Calculated properties

Crystal	Symmetry	Theory	Result
SrRh2Ga3	P6/mmm	r2SCAN	4d orbital population per Rh atom (occupied states) 8.5; occupied Rh 4d band centre relative to E_F -2.55 eV; 4s orbital population per Ga atom (occupied states) 1.1; occupied Ga 4s band centre relative to E_F -6.99 eV; 4p orbital population per Ga atom (occupied states) 2.2; occupied Ga 4p band centre relative to E_F -3.54 eV
Ba4AsSe3	I4/mmm	r2SCAN+rVV10	5p orbital population per Ba atom (occupied states) 6.0; occupied Ba 5p band centre relative to E_F -12.41 eV; 4s orbital population per As atom (occupied states) 1.8; occupied As 4s band centre relative to E_F -8.85 eV; 4p orbital population per As atom (occupied states) 4.5; occupied As 4p band centre relative to E_F -0.61 eV
orthorhombic BiCu3S4	Pmn21	r2SCAN	6s orbital population per Bi atom (occupied states) 1.9; occupied Bi 6s band centre relative to E_F -10.86 eV; 6p orbital population per Bi atom (occupied states) 2.3; 3d orbital population per Cu atom (occupied states) 9.6; occupied Cu 3d band centre relative to E_F -2.44 eV; 3p orbital population per S atom (occupied states) 4.8
orthorhombic Ba(NH3)(BH4)2	Pnma	r2SCAN	5p orbital population per Ba atom (occupied states) 6.0; occupied Ba 5p band centre relative to the VBM -10.35 eV; 2p orbital population per B atom (occupied states) 2.9; occupied B 2p band centre relative to the VBM -1.04 eV; 2p orbital population per N atom (occupied states) 4.4; occupied N 2p band centre relative to the VBM -3.23 eV
orthorhombic MoMnAs2	Pmn21	r2SCAN	4p orbital population per As atom (occupied states) 3.6; occupied As 4p band centre relative to E_F -4.10 eV
cubic Pu3SnH	Pm-3m	r2SCAN	6d orbital population per Pu atom (occupied states) 2.1; occupied Pu 6d band centre relative to E_F -2.62 eV; 5f orbital population per Pu atom (occupied states) 5.5; occupied Pu 5f band centre relative to E_F -1.19 eV; 5s orbital population per Sn atom (occupied states) 1.1; occupied Sn 5s band centre relative to E_F -7.46 eV
orthorhombic HfZrBi	Pnma	r2SCAN	6p orbital population per Bi atom (occupied states) 3.6; occupied Bi 6p band centre relative to E_F -3.57 eV
LaInGa	P3m1	r2SCAN	5d orbital population per La atom (occupied states) 2.0; occupied La 5d band centre relative to E_F -1.68 eV; 4f orbital population per La atom (occupied states) 0.1; occupied La 4f band centre relative to E_F -1.30 eV; 5s orbital population per In atom (occupied states) 1.0; occupied In 5s band centre relative to E_F -5.98 eV